formula	symmetry	method	result
orthorhombic Y$_{12}$Co$_{5}$Al	No. 71	r2SCAN	Co–Co nearest-neighbor distance 2.15 angstrom; shortest Y–Co bond length 2.79 angstrom; shortest Y–Al bond length 3.35 angstrom
monoclinic Y$_{3}$Cu$_{3}$Ga	No. 12	r2SCAN	shortest Cu–Ga bond length 2.44 angstrom; Cu–Cu nearest-neighbor distance 2.50 angstrom; shortest Y–Cu bond length 2.93 angstrom
LaSiP	Cmcm	r2SCAN	shortest Si–P bond length 2.18 angstrom; shortest La–P bond length 3.05 angstrom
monoclinic Cu$_{2}$NiPaO$_{6}$	No. 15	r2SCAN+U	shortest Cu–O bond length 1.89 angstrom; shortest Ni–O bond length 1.90 angstrom; shortest Pa–O bond length 2.14 angstrom